{"formula": "diamond-cubic Ge", "sg": "Fd-3m", "case": "In on Ge's site next to a vacancy of Ge, at the measured lattice, charge 0, spin 1/2, about C2h symmetry, nucleus: Ge with 4 Ge at 2.45 to 2.46 Å, 8.22 Å from the atom with the most spin, mean of 2 alike", "xc": "HSE06", "remark": "probably depends on the cell's size; sensitive to the k-mesh", "net spin on the atom (in its Voronoi cell) [electrons]": 0.005, "net s spin on the atom (in its PAW sphere) [electrons]": 0.002, "net p spin on the atom (in its PAW sphere) [electrons]": 0.001}
{"formula": "wurtzite aluminum nitride", "sg": "P6_3mc", "case": "Cr atom occupying an Al lattice site, charge -1, spin 2, about C3v symmetry, nucleus: Cr with 4 N at 2.03 to 2.07 Å, part of the defect and with the most spin", "xc": "HSE06", "net spin on the atom (in its Voronoi cell) [electrons]": 3.579, "net s spin on the atom (in its PAW sphere) [electrons]": 0.029, "net p spin on the atom (in its PAW sphere) [electrons]": 0.062, "net d spin on the atom (in its PAW sphere) [electrons]": 3.370}
{"formula": "rutile titanium dioxide", "sg": "P4_2/mnm", "case": "Os atom occupying a Ti lattice site, charge +1, spin 3/2, about D2h symmetry, nucleus: Ti with 6 O at 1.91 to 2.01 Å, 3.6 Å from the atom with the most spin, mean of 4 alike", "xc": "DD-PBE0 on HSE06 geometries", "net spin on the atom (in its Voronoi cell) [electrons]": 0.014}
{"formula": "zinc-blende GaP", "sg": "F-43m", "case": "Mn on Ga's site, charge 0, spin 2, about C3v symmetry, nucleus: P with 3 Ga at 2.34 to 2.35 Å and 1 Mn at 2.40 Å, 2.4 Å from the atom with the most spin, mean of 3 alike", "xc": "PBEsol on HSE06 geometries", "net spin on the atom (in its Voronoi cell) [electrons]": 0.029}
{"formula": "HfZrO4", "sg": "Pc", "case": "La on Hf's site next to a vacancy of O, polar orthorhombic phase, Hf and Zr in alternate (001) planes, charge -2, spin 1/2, on the O site with 2 Hf and 1 Zr at a mean 2.11 Å, about C1 symmetry, nucleus: La with 7 O at 2.33 to 2.89 Å, part of the defect, 3.53 Å from the atom with the most spin", "xc": "r2SCAN on HSE06 geometries", "net spin on the atom (in its Voronoi cell) [electrons]": 0.114}
{"formula": "hexagonal lanthanum oxide", "sg": "P-3m1", "case": "Y atom occupying a La lattice site next to a Hf atom occupying a La lattice site, charge 0, spin 1/2, about C1 symmetry, nucleus: La with 7 O at 2.37 to 3.11 Å, 3.62 Å from the atom with the most spin", "xc": "PBEsol on HSE06 geometries", "net spin on the atom (in its Voronoi cell) [electrons]": 0.122}
{"formula": "C-type yttrium oxide", "case": "Al atom occupying an Y lattice site, charge +1, spin 1/2, on the Y site with 6 O at a mean 2.28 Å, about C1 symmetry, nucleus: Y with 6 O at 2.21 to 2.35 Å, 2.32 Å from the atom with the most spin", "xc": "DD-PBE0 on HSE06 geometries", "net spin on the atom (in its Voronoi cell) [electrons]": -0.007}
{"formula": "wurtzite zinc oxide", "case": "missing Zn atom next to an Ag atom occupying a Zn lattice site, charge 0, spin 1/2, about Cs symmetry, nucleus: O with 4 Zn at 1.98 Å, 2.98 Å from the atom with the most spin", "xc": "r2SCAN on HSE06 geometries", "net spin on the atom (in its Voronoi cell) [electrons]": 0.044}
{"formula": "monoclinic zirconia", "sg": "P2_1/c", "case": "Hf atom occupying a Zr lattice site next to a Ge atom occupying a Zr lattice site, charge -1, spin 1/2, about C1 symmetry, nucleus: Hf with 7 O at 2.04 to 2.27 Å, part of the defect, 3.06 Å from the atom with the most spin", "xc": "HSE06", "remark": "this charge is never the stable one", "net spin on the atom (in its Voronoi cell) [electrons]": 0.001}
{"formula": "wurtzite GaN", "sg": "P63mc", "case": "Fe on Ga's site next to interstitial N, charge +2, spin 2, about C1 symmetry, nucleus: Fe with 5 N at 1.93 to 2.04 Å, part of the defect and with the most spin", "xc": "DD-PBE0 on HSE06 geometries", "remark": "may be spin-contaminated", "net spin on the atom (in its Voronoi cell) [electrons]": 3.679}
{"formula": "α-alumina", "case": "Zn atom occupying an Al lattice site next to a La atom occupying an Al lattice site, charge 0, spin 1/2, about C1 symmetry, nucleus: Al with 6 O at 1.80 to 1.98 Å, 1.97 Å from the atom with the most spin", "xc": "r2SCAN on HSE06 geometries", "net spin on the atom (in its Voronoi cell) [electrons]": -0.007}
{"formula": "hafnium oxide", "sg": "Pca2_1", "case": "missing O atom next to a Zr atom occupying a Hf lattice site, charge -1, spin 1/2, on the O site with 4 Hf at a mean 2.18 Å, about C1 symmetry, nucleus: Hf with 6 O at 2.08 to 2.20 Å, 3.33 Å from the atom with the most spin", "xc": "HSE06", "remark": "the electron may be partly the host's own", "net spin on the atom (in its Voronoi cell) [electrons]": 0.096, "net p spin on the atom (in its PAW sphere) [electrons]": 0.001, "net d spin on the atom (in its PAW sphere) [electrons]": 0.062}